PdSiGe2P2 (space group #1)
functional: r2SCAN+D3(BJ)-ATM
average volume per atom: 18.0 Å³/atom

GaInTe3 (space group #5)
functional: DFT-PBEsol
average volume per atom: 33.1 Å³/atom

Nb4GaC2P (space group P-6m2)
functional: DFT-PBEsol
average volume per atom: 13.8 Å³/atom

Al3GaSb2As2 (space group #38)
functional: PET-OMat-S (machine-learned potential)
average volume per atom: 26.8 Å³/atom

TaSn2TiSe6S2 (space group #6)
functional: r2SCAN+D3(BJ)
average volume per atom: 24.2 Å³/atom

Nb3W2Mo2 (space group R-3m)
functional: PET-OMAD-S (machine-learned potential)
average volume per atom: 16.3 Å³/atom

TaNbCr2Mo8 (space group C2/m)
functional: N12
average volume per atom: 15.1 Å³/atom

Zn2CdRb2S4 (space group #12)
functional: DFT-PBEsol
average volume per atom: 23.7 Å³/atom

CaGa2SnO6 (space group R-3)
functional: SevenNet-0 (machine-learned potential)
average volume per atom: 13.4 Å³/atom

NbZrN (space group #129)
functional: SevenNet-0 (machine-learned potential)
average volume per atom: 14.3 Å³/atom

Ti2MoCoIr2Si3 (space group Amm2)
functional: PET-OMat-S (machine-learned potential)
average volume per atom: 14.0 Å³/atom

ReSrO3 (space group #12)
functional: DFT-PBEsol
average volume per atom: 15.1 Å³/atom